[DFT (LDA)] Cs2KH6N3 in Cm (remark: doubtful: it includes the strain energy of another functional's geometry): enthalpy of mixing ΔH_mix from the Cm end members CsH2N and KH2N = 2.020 meV/atom